r2SCAN run on D019 Rh3Mo finished: Mo-4d N(EF) per eV per Mo atom = 0.67, Rh-4d N(EF) per eV per Rh atom = 0.84